First-principles data

According to hybrid DFT (HSE06), orthorhombic V3CN2 (No. 38) has a density of states within about 0.2 eV of the Fermi level of 0.176 states/eV per atom.